DFT results

MS2 gives PbTiO2S (P4mm) (remark: doubtful: it includes the strain energy of another functional's geometry) an enthalpy of formation of -1.89 eV atom⁻¹.
PBE+D3(BJ) gives K2GeBr6 (P21/c) an enthalpy of formation of -1.32 eV atom⁻¹.
r2SCAN+rVV10+SOC predicts that WSnTe4 (P3m1) (remark: doubtful: it includes the strain energy of another functional's geometry) has an enthalpy of formation of 0.12 eV atom⁻¹.
LDA gives B2NAs (P-6m2) an enthalpy of formation of 0.58 eV atom⁻¹.
PET-OMat-S (machine-learned potential) predicts that ordered YGa0.5Al0.5N2 (Cm) has an enthalpy of formation of -1.08 eV atom⁻¹.
PBE+rVV10L gives Bi2SbTe3 (P3m1) an enthalpy of formation of -0.17 eV atom⁻¹.
PBE gives Mg2HfGeO6 (R3) an enthalpy of formation of -2.63 eV atom⁻¹.
PBEsol predicts that ordered Sr0.5Ca0.5CuSe2 (P4/mmm) (remark: doubtful: it includes the strain energy of another functional's geometry) has an enthalpy of formation of -0.92 eV atom⁻¹.
PBEsol predicts that Mn2FeTe3 (R-3c) has an enthalpy of formation of 0.01 eV atom⁻¹.
PET-MAD-S 1.6 (machine-learned potential) predicts that Pd4Al3Ge (R3) has an enthalpy of formation of -0.78 eV atom⁻¹.
SevenNet-l3i5 (machine-learned potential) gives HfZrTi2O8 (P422) an enthalpy of formation of -3.20 eV atom⁻¹.
PBE predicts that HfVTiN3 (P3m1) (remark: doubtful: it includes the strain energy of another functional's geometry) has an enthalpy of formation of -1.38 eV atom⁻¹.
PBE gives Gd2CoGa4Al4 (P4/mmm) an enthalpy of formation of -0.43 eV atom⁻¹.
PBEsol predicts that MnCoB2 (Pmn21) has an enthalpy of formation of -0.48 eV atom⁻¹.
TPSS predicts that Sn5C4Ge (P3m1) (remark: doubtful: it includes the strain energy of another functional's geometry) has an enthalpy of formation of 0.67 eV atom⁻¹.
PBEsol gives ZrNb4TaN6 (P3m1) an enthalpy of formation of -1.32 eV atom⁻¹.
PBE predicts that ordered Rb0.5Li0.5NbO3 (R32) has an enthalpy of formation of -2.44 eV atom⁻¹.
PBE+D3(BJ) gives ordered Ga0.75Al0.25As0.75Sb0.25 (P3m1) (remark: doubtful: it includes the strain energy of another functional's geometry) an enthalpy of formation of -0.22 eV atom⁻¹.
PBEsol predicts that ordered Hf0.5Zr0.5O2 (P-4m2) (remark: doubtful: it includes the strain energy of another functional's geometry) has an enthalpy of formation of -3.52 eV atom⁻¹.
LDA predicts that Pb3Si3CGe5 (P3m1) has an enthalpy of formation of 0.44 eV atom⁻¹.
SevenNet-l3i5 (machine-learned potential) predicts that WCo7 (P4/mmm) has an enthalpy of formation of -0.04 eV atom⁻¹.
RPBE predicts that V2SSe2 (P-3m1) (remark: doubtful: it includes the strain energy of another functional's geometry) has an enthalpy of formation of -0.43 eV atom⁻¹.
WC gives Fe13Sn3 (Pm-3m) (remark: doubtful: it includes the strain energy of another functional's geometry) an enthalpy of formation of 0.05 eV atom⁻¹.
PBE gives Ga2NP (R3m) an enthalpy of formation of -0.18 eV atom⁻¹.
PBE gives Be3CdS2Te2 (R3m) an enthalpy of formation of -0.52 eV atom⁻¹.
PBEsol predicts that HfTiGe2 (R-3m) has an enthalpy of formation of -0.57 eV atom⁻¹.
r2SCAN predicts that ScCoTeSe (P3m1) (remark: doubtful: it includes the strain energy of another functional's geometry) has an enthalpy of formation of -0.76 eV atom⁻¹.
PBE predicts that PbGe2SiO8 (C2) has an enthalpy of formation of -1.65 eV atom⁻¹.
PBEsol gives PbBeSSe (R3m) an enthalpy of formation of -0.45 eV atom⁻¹.
PBE+U predicts that Ba3ScNiO6 (R-3c) has an enthalpy of formation of -2.79 eV atom⁻¹.
PBE gives CaZn2Ga2 (P4/nmm) an enthalpy of formation of -0.34 eV atom⁻¹.
PBEsol predicts that NaCoO2 (P-3m1) has an enthalpy of formation of -1.35 eV atom⁻¹.